Calculated properties

compound & symmetry & functional & formation energy per atom [eV atom⁻¹] \\
\hline
intermetallic Zr$_{2}$TiAl$_{3}$ & R$\bar{3}$m & r2SCAN meta-GGA & -0.50 \\